DFT results

Compound; System; Theory; Remark; Result
gaseous Zn(allyl)2⁺; doublet, cation of: bis(allyl)zinc; ωB97X-D3(BJ); -; "Hirshfeld atomic charge of Zn 0.59 e; Hirshfeld charge on each allyl ligand 0.20 e; Hirshfeld spin population on the Zn atom 0.02; Hirshfeld spin population on each allyl ligand 0.49"
gaseous ZnFCl⁺; doublet, cation of: chlorofluorozinc; ωB97X-D3(BJ); -; "Hirshfeld atomic charge of Zn 0.86 e; Hirshfeld atomic charge of F -0.28 e; Hirshfeld atomic charge of Cl 0.42 e; Hirshfeld spin population on the Zn atom 0.03; Hirshfeld spin population on the F atom 0.01; Hirshfeld spin population on the Cl atom 0.96"
gaseous Zn(MeCp)⁺; singlet, cation of: (methylcyclopentadienyl)zinc; ωB97X-D3(BJ); -; "Hirshfeld atomic charge of Zn 0.82 e; Hirshfeld charge of the methylcyclopentadienyl group 0.18 e"
gaseous ZnCl(hfac); name: chloro(hexafluoroacetylacetonato)zinc; ωB97X-D3(BJ); -; "Hirshfeld atomic charge of Zn 0.58 e; Hirshfeld atomic charge of Cl -0.31 e; Hirshfeld charge on the hexafluoroacetylacetonato ligand -0.28 e"
gaseous ZnMeCl; name: chloro(methyl)zinc; ωB97X-D3(BJ); -; "Hirshfeld atomic charge of Zn 0.51 e; net Hirshfeld charge on the Me ligand -0.19 e; Hirshfeld atomic charge of Cl -0.33 e"
gaseous ZnMe(tBu)⁻; doublet, anion of: (tert-butyl)(methyl)zinc; ωB97X-D3(BJ); "more diffuse functions might bind the anion more; the ion is at best metastable"; "Hirshfeld atomic charge of Zn 0.00 e; net Hirshfeld charge on the Me ligand -0.44 e; Hirshfeld charge of the tBu ligand -0.55 e; Hirshfeld spin population on the Zn atom 0.66; Hirshfeld-partitioned spin population of the methyl fragment 0.15; Hirshfeld spin population on the tert-butyl ligand 0.20"
gaseous ZnCp2⁺; doublet, cation of: bis(cyclopentadienyl)zinc; ωB97X-D3(BJ); -; "Hirshfeld atomic charge of Zn 0.52 e; least positive Hirshfeld charge on one cyclopentadienyl ligand 0.00 e; most positive Hirshfeld charge on one cyclopentadienyl ligand 0.48 e; Hirshfeld spin population on the Zn atom 0.01; lowest Hirshfeld spin population on one cyclopentadienyl ligand 0.04; highest Hirshfeld spin population on one cyclopentadienyl ligand 0.96"
gaseous Zn(OtBu)2⁺; doublet, cation of: bis(tert-butoxo)zinc; ωB97X-D3(BJ); -; "Hirshfeld atomic charge of Zn 0.71 e; least positive Hirshfeld charge on one tert-butoxo ligand -0.16 e; most positive Hirshfeld charge on one tert-butoxo ligand 0.45 e; Hirshfeld spin population on the Zn atom 0.02; lowest Hirshfeld spin population on one tert-butoxo ligand 0.00; highest Hirshfeld spin population on one tert-butoxo ligand 0.97"